Compound & Symmetry & System & Method & on-site force constant of F along the softest direction [eV/Å²] & F self-force constant in the principal direction of intermediate stiffness [eV/Å²] & Largest eigenvalue of the on-site force-constant matrix of F [eV/Å²] \\
\hline
α-gallium sesquioxide & R$\bar{3}$c & F in an interstitial position ($\mathrm{F_{i}}$), q = -1 & GGA-PBEsol & 8.3 & 8.3 & 24.9 \\